[r²SCAN] Ge5Sn3 (P-4m2, tetragonal): density = 5.468 g/cm³, mean distance to the nearest neighbour = 2.581 Å, lattice constant a = 4.245 Å, lattice constant c = 12.12 Å, mean distance from the Sn site to its 4 nearest neighbours = 2.723 Å
[r²SCAN] Al3Ru2 (P-3m1): density = 6.133 g/cm³, mean distance to the nearest neighbour = 2.495 Å, lattice constant a = 4.188 Å, lattice constant c = 5.046 Å, mean distance from the Ru site to its 11 nearest neighbours = 2.650 Å
[r²SCAN] TiB3 (C2/m, monoclinic): density = 3.925 g/cm³, mean distance to the nearest neighbour = 1.887 Å, lattice constant a = 7.926 Å, lattice constant b = 3.039 Å, lattice constant c = 5.990 Å, β of the conventional cell = 109.6 °
[HSE06] Li2MgI4 (C2/m, monoclinic): density = 3.846 g/cm³, mean distance to the nearest neighbour = 2.766 Å, lattice constant a = 14.54 Å, lattice constant b = 4.349 Å, lattice constant c = 7.668 Å, β of the conventional cell = 103.7 °